Simulation summary

crystal	system	functional	remark	result
Cd-alloyed rock-salt MgO containing 4 Cd in place of Mg per 16 formula units	one SQS supercell relaxed to zero stress, P1 symmetry, apc ≤ bpc ≤ cpc, monodomain, fixed-strain response at T = 0 K	r²SCAN+rVV10 with PBEsol's Born charges and ε∞	not checked against measurements; r2SCAN+rVV10 misses the rise in permittivity seen in real (Be,Mg)O films	permittivity between fields of ±1 MV/cm (along c) 15.0; polarization induced by 1 MV/cm (along c) 1.24 μC/cm²; energy density stored at 1 MV/cm (along c) 0.62 J/cm³
(La, Sc) co-doped Ruddlesden-Popper Sr5Ti4O13 (1 La on Sr sites and 1 Sc on Ti sites per 2 formula units)	lowest-energy arrangement found, stress-free, space group P1, axes of the ideal Ruddlesden-Popper cell with a ≤ b, single domain at 0 K, clamped strain	DFT-PBEsol	the same calculation in r2SCAN+rVV10 missed its lab check; seems to include a switch that may be irreversible; the cell is polar, so this may be a frozen ferroelectric's response	permittivity between fields of ±1 MV/cm (along a) 157; polarization induced by 1 MV/cm (along a, in the stiffer sense) 9.62 μC/cm²; energy density stored at 1 MV/cm (along a, in the stiffer sense) 4.19 J/cm³; polarization induced by 1 MV/cm (along a, in the softer sense) 18.05 μC/cm²; energy density stored at 1 MV/cm (along a, in the softer sense) 5.52 J/cm³
perovskite SrZrO3 with 2 Sc for Zr and 1 O vacancy in 8 formula units	lowest arrangement found, stress-free, space group Pm, pseudocubic axes a ≤ b ≤ c, single domain at 0 K and fixed strain	r²SCAN+rVV10 with PBEsol's Born charges and ε∞	not checked against measurements	permittivity between fields of ±1 MV/cm (along a) 31.7; polarization induced by 1 MV/cm (along a) 2.72 μC/cm²; energy density stored at 1 MV/cm (along a) 1.35 J/cm³
perovskite BaTiO3 with 1 Sc for Ti and 1 F for O in 8 formula units	lowest arrangement found, stress-free, space group Cm, pseudocubic axes a ≤ b ≤ c, single domain at 0 K and fixed strain	r²SCAN+rVV10 with PBEsol's Born charges and ε∞	this method missed its lab check; seems to include a switch that may be irreversible; the cell is polar, so this may be a frozen ferroelectric's response	permittivity between fields of ±1 MV/cm (along b) 217; polarization induced by 1 MV/cm (along b, in the stiffer sense) 3.79 μC/cm²; energy density stored at 1 MV/cm (along b, in the stiffer sense) 1.80 J/cm³; polarization induced by 1 MV/cm (along b, in the softer sense) 34.38 μC/cm²; energy density stored at 1 MV/cm (along b, in the softer sense) 5.00 J/cm³